Calculated properties

1. COTe (space group R3m): vdW-DF2 elastic modulus C$_{33}$ 34.99 GPa, elastic modulus C$_{44}$ 2.56 GPa, Poisson's ratio (Voigt–Reuss–Hill average) 0.281
2. Pt$_{2}$Mg$_{3}$ (space group #164): HSE12s elastic modulus C$_{33}$ 163.2 GPa, elastic modulus C$_{44}$ 35.06 GPa, Poisson's ratio (Voigt–Reuss–Hill average) 0.322, longitudinal wave speed c$_{L}$ in a polycrystal 4.083 km s⁻¹, polycrystalline shear wave velocity 2.091 km s⁻¹, elastic Debye temperature θ$_{D}$ 264.1 K
3. KAcFeH$_{6}$ (space group #156): DFT (PBEsol) elastic modulus C$_{33}$ 46.01 GPa, elastic modulus C$_{44}$ 18.06 GPa, Poisson's ratio (Voigt–Reuss–Hill average) 0.238, longitudinal wave speed c$_{L}$ in a polycrystal 3.644 km s⁻¹, polycrystalline shear wave velocity 2.137 km s⁻¹, elastic Debye temperature θ$_{D}$ 317.5 K
4. SrPtBr$_{6}$ (space group #148): HSE06 hybrid DFT elastic modulus C$_{33}$ 38.55 GPa, elastic modulus C$_{44}$ 11.87 GPa, Poisson's ratio (Voigt–Reuss–Hill average) 0.306, longitudinal wave speed c$_{L}$ in a polycrystal 2.516 km s⁻¹, polycrystalline shear wave velocity 1.330 km s⁻¹, elastic Debye temperature θ$_{D}$ 140.2 K
5. RbAgSiBr$_{6}$ (space group #149): DFT (PBEsol) elastic modulus C$_{33}$ 13.41 GPa, elastic modulus C$_{44}$ 5.35 GPa
6. CaMgPF (space group #129): r2SCAN+rVV10 elastic modulus C$_{33}$ 93.62 GPa, elastic modulus C$_{44}$ 23.75 GPa, Poisson's ratio (Voigt–Reuss–Hill average) 0.277, longitudinal wave speed c$_{L}$ in a polycrystal 6.337 km s⁻¹, polycrystalline shear wave velocity 3.520 km s⁻¹, elastic Debye temperature θ$_{D}$ 447.8 K
7. Sc2MoO6 (space group I-42m), on the lattice of Lu2MoO6: DFT (PBEsol) elastic modulus C$_{33}$ 180.3 GPa, elastic modulus C$_{44}$ 25.85 GPa, Poisson's ratio (Voigt–Reuss–Hill average) 0.315, longitudinal wave speed c$_{L}$ in a polycrystal 6.010 km s⁻¹, polycrystalline shear wave velocity 3.126 km s⁻¹, elastic Debye temperature θ$_{D}$ 438.6 K
8. Y$_{2}$OsPt$_{3}$Si$_{4}$ (space group #115): HSE06 hybrid DFT elastic modulus C$_{33}$ 271.8 GPa, elastic modulus C$_{44}$ 81.89 GPa, Poisson's ratio (Voigt–Reuss–Hill average) 0.302, longitudinal wave speed c$_{L}$ in a polycrystal 5.274 km s⁻¹, polycrystalline shear wave velocity 2.810 km s⁻¹, elastic Debye temperature θ$_{D}$ 365.2 K
9. CrTi3C2N2 (space group P3m1): DFT (PBEsol) elastic modulus C$_{33}$ 671.8 GPa, elastic modulus C$_{44}$ 93.42 GPa, Poisson's ratio (Voigt–Reuss–Hill average) 0.283, longitudinal wave speed c$_{L}$ in a polycrystal 9.282 km s⁻¹, polycrystalline shear wave velocity 5.107 km s⁻¹, elastic Debye temperature θ$_{D}$ 801.1 K
10. CdTlSbS (space group R3m): BLYP elastic modulus C$_{33}$ 60.40 GPa, elastic modulus C$_{44}$ 12.42 GPa, Poisson's ratio (Voigt–Reuss–Hill average) 0.324, longitudinal wave speed c$_{L}$ in a polycrystal 3.055 km s⁻¹, polycrystalline shear wave velocity 1.558 km s⁻¹, elastic Debye temperature θ$_{D}$ 159.2 K
11. FeCoNi$_{4}$Zn$_{2}$C$_{2}$ (space group #139): r2SCAN meta-GGA elastic modulus C$_{33}$ 478.5 GPa, elastic modulus C$_{44}$ 91.73 GPa, Poisson's ratio (Voigt–Reuss–Hill average) 0.311, longitudinal wave speed c$_{L}$ in a polycrystal 6.617 km s⁻¹, polycrystalline shear wave velocity 3.468 km s⁻¹, elastic Debye temperature θ$_{D}$ 531.2 K
12. LuCuO2 (space group R-3m): r2SCAN meta-GGA elastic modulus C$_{33}$ 327.0 GPa, elastic modulus C$_{44}$ 14.94 GPa, Poisson's ratio (Voigt–Reuss–Hill average) 0.370
13. PbZrN$_{2}$ (space group #166): DFT (PBEsol) elastic modulus C$_{33}$ 319.1 GPa, elastic modulus C$_{44}$ 77.60 GPa, Poisson's ratio (Voigt–Reuss–Hill average) 0.246, longitudinal wave speed c$_{L}$ in a polycrystal 5.571 km s⁻¹, polycrystalline shear wave velocity 3.234 km s⁻¹, elastic Debye temperature θ$_{D}$ 438.2 K
14. Mn$_{6}$C (space group #162): DFT (PBEsol) elastic modulus C$_{33}$ 517.2 GPa, elastic modulus C$_{44}$ 174.2 GPa, Poisson's ratio (Voigt–Reuss–Hill average) 0.273, longitudinal wave speed c$_{L}$ in a polycrystal 7.993 km s⁻¹, polycrystalline shear wave velocity 4.465 km s⁻¹, elastic Debye temperature θ$_{D}$ 692.5 K
15. LaScO (space group #129): DFT (PBEsol) elastic modulus C$_{33}$ 82.48 GPa, elastic modulus C$_{44}$ 11.79 GPa, Poisson's ratio (Voigt–Reuss–Hill average) 0.329, longitudinal wave speed c$_{L}$ in a polycrystal 4.210 km s⁻¹, polycrystalline shear wave velocity 2.126 km s⁻¹, elastic Debye temperature θ$_{D}$ 244.2 K
16. BaAl2TiO6 (space group R-3): DFT (PBEsol) elastic modulus C$_{33}$ 204.9 GPa, elastic modulus C$_{44}$ 23.84 GPa, median photon energy of the optical transitions 7.965 eV, Poisson's ratio (Voigt–Reuss–Hill average) 0.295, longitudinal wave speed c$_{L}$ in a polycrystal 6.789 km s⁻¹, polycrystalline shear wave velocity 3.660 km s⁻¹
17. Ta3MoC4 (space group R-3m): r2SCAN meta-GGA elastic modulus C$_{33}$ 574.8 GPa, elastic modulus C$_{44}$ 256.4 GPa, Poisson's ratio (Voigt–Reuss–Hill average) 0.237, longitudinal wave speed c$_{L}$ in a polycrystal 6.937 km s⁻¹, polycrystalline shear wave velocity 4.072 km s⁻¹, elastic Debye temperature θ$_{D}$ 605.7 K
18. Hf$_{2}$TaMoS$_{8}$ (space group #156): r2SCAN+rVV10 elastic modulus C$_{33}$ 43.72 GPa, elastic modulus C$_{44}$ 14.30 GPa, Poisson's ratio (Voigt–Reuss–Hill average) 0.209
19. RbScSSe (space group R3m), on the lattice of KScSSe: r2SCAN meta-GGA elastic modulus C$_{33}$ 112.0 GPa, elastic modulus C$_{44}$ 42.19 GPa, Poisson's ratio (Voigt–Reuss–Hill average) 0.265, longitudinal wave speed c$_{L}$ in a polycrystal 5.156 km s⁻¹, polycrystalline shear wave velocity 2.915 km s⁻¹, elastic Debye temperature θ$_{D}$ 332.0 K
20. RbMgNaTe$_{2}$ (space group #119): AM05 elastic modulus C$_{33}$ 23.77 GPa, elastic modulus C$_{44}$ 2.30 GPa, Poisson's ratio (Voigt–Reuss–Hill average) 0.319, longitudinal wave speed c$_{L}$ in a polycrystal 2.491 km s⁻¹, polycrystalline shear wave velocity 1.285 km s⁻¹, elastic Debye temperature θ$_{D}$ 130.6 K
21. Y$_{2}$Pd$_{5}$Si$_{2}$ (space group #123): r2SCAN meta-GGA elastic modulus C$_{33}$ 212.0 GPa, elastic modulus C$_{44}$ 75.83 GPa, Poisson's ratio (Voigt–Reuss–Hill average) 0.314, longitudinal wave speed c$_{L}$ in a polycrystal 5.142 km s⁻¹, polycrystalline shear wave velocity 2.676 km s⁻¹, elastic Debye temperature θ$_{D}$ 346.4 K
22. Rb2MgH4 (space group I4/mmm), on the lattice of Cs2MgH4: AM05 elastic modulus C$_{33}$ 7.01 GPa, elastic modulus C$_{44}$ 10.77 GPa, Poisson's ratio (Voigt–Reuss–Hill average) 0.052, longitudinal wave speed c$_{L}$ in a polycrystal 3.071 km s⁻¹, polycrystalline shear wave velocity 2.110 km s⁻¹, elastic Debye temperature θ$_{D}$ 253.1 K
23. Nb3CrAl2C2 (space group P3m1): DFT (PBEsol) elastic modulus C$_{33}$ 304.2 GPa, elastic modulus C$_{44}$ 147.7 GPa, Poisson's ratio (Voigt–Reuss–Hill average) 0.231, longitudinal wave speed c$_{L}$ in a polycrystal 7.450 km s⁻¹, polycrystalline shear wave velocity 4.407 km s⁻¹, elastic Debye temperature θ$_{D}$ 610.9 K
24. Pd$_{6}$HfGe$_{4}$ (space group #187), constrained to the Ni$_{6}$HfGe$_{4}$ lattice: DFT (PBEsol) elastic modulus C$_{33}$ 487.2 GPa, elastic modulus C$_{44}$ 127.8 GPa, Poisson's ratio (Voigt–Reuss–Hill average) 0.400, longitudinal wave speed c$_{L}$ in a polycrystal 6.423 km s⁻¹, polycrystalline shear wave velocity 2.621 km s⁻¹, elastic Debye temperature θ$_{D}$ 377.3 K
25. Sc$_{5}$RuPd$_{4}$ (space group #123): r2SCAN meta-GGA elastic modulus C$_{33}$ 187.0 GPa, elastic modulus C$_{44}$ 47.55 GPa, Poisson's ratio (Voigt–Reuss–Hill average) 0.328, longitudinal wave speed c$_{L}$ in a polycrystal 5.191 km s⁻¹, polycrystalline shear wave velocity 2.624 km s⁻¹, elastic Debye temperature θ$_{D}$ 337.2 K
26. YLuLa$_{2}$O$_{6}$ (space group #164): SG4 elastic modulus C$_{33}$ 147.8 GPa, elastic modulus C$_{44}$ 30.04 GPa, median photon energy of the optical transitions 7.793 eV, Poisson's ratio (Voigt–Reuss–Hill average) 0.367, longitudinal wave speed c$_{L}$ in a polycrystal 4.824 km s⁻¹, polycrystalline shear wave velocity 2.210 km s⁻¹
27. K2CuCoH6 (space group P-3m1): DFT (PBEsol) elastic modulus C$_{33}$ 172.9 GPa, elastic modulus C$_{44}$ 6.85 GPa, Poisson's ratio (Voigt–Reuss–Hill average) 0.263, longitudinal wave speed c$_{L}$ in a polycrystal 4.345 km s⁻¹, polycrystalline shear wave velocity 2.464 km s⁻¹, elastic Debye temperature θ$_{D}$ 352.5 K
28. ZrNbPt$_{12}$Sb$_{2}$ (space group #139): r2SCAN meta-GGA elastic modulus C$_{33}$ 308.1 GPa, elastic modulus C$_{44}$ 73.41 GPa, Poisson's ratio (Voigt–Reuss–Hill average) 0.384, longitudinal wave speed c$_{L}$ in a polycrystal 4.082 km s⁻¹, polycrystalline shear wave velocity 1.773 km s⁻¹, elastic Debye temperature θ$_{D}$ 234.9 K
29. Ba$_{2}$SrI$_{6}$ (space group #189): HSE06 hybrid DFT elastic modulus C$_{33}$ 31.29 GPa, elastic modulus C$_{44}$ 13.28 GPa, Poisson's ratio (Voigt–Reuss–Hill average) 0.322, longitudinal wave speed c$_{L}$ in a polycrystal 2.692 km s⁻¹, polycrystalline shear wave velocity 1.380 km s⁻¹, elastic Debye temperature θ$_{D}$ 133.7 K
30. ScHfAs (space group #129): DFT (PBEsol) elastic modulus C$_{33}$ 223.6 GPa, elastic modulus C$_{44}$ 59.78 GPa, Poisson's ratio (Voigt–Reuss–Hill average) 0.289, longitudinal wave speed c$_{L}$ in a polycrystal 4.614 km s⁻¹, polycrystalline shear wave velocity 2.512 km s⁻¹, elastic Debye temperature θ$_{D}$ 310.8 K
31. RhAg$_{7}$ (space group #225): r2SCAN meta-GGA elastic modulus C$_{33}$ 140.8 GPa, elastic modulus C$_{44}$ 49.58 GPa, frequency of the highest optical mode at Γ in the computed cell 182.0 cm-1, Poisson's ratio (Voigt–Reuss–Hill average) 0.374, longitudinal wave speed c$_{L}$ in a polycrystal 3.898 km s⁻¹, polycrystalline shear wave velocity 1.747 km s⁻¹
32. Ta$_{2}$W$_{3}$Al$_{2}$ (space group #166): DFT (PBEsol) elastic modulus C$_{33}$ 457.8 GPa, elastic modulus C$_{44}$ 27.82 GPa, Poisson's ratio (Voigt–Reuss–Hill average) 0.397, longitudinal wave speed c$_{L}$ in a polycrystal 4.407 km s⁻¹, polycrystalline shear wave velocity 1.823 km s⁻¹, elastic Debye temperature θ$_{D}$ 243.7 K